When TaPd5 [F-43m, no. 216] (in the HfPd5 lattice) is calculated with PBEsol, the DOS near EF (about ±0.2 eV) is 0.501 states/eV per atom.
Experimentally, AgCl (Fm-3m) has a static permittivity of 12.3 (cerargyrite). When rock-salt silver chloride [Fm-3m, no. 225] is calculated with PBE, the static dielectric constant ε0 is 15.2.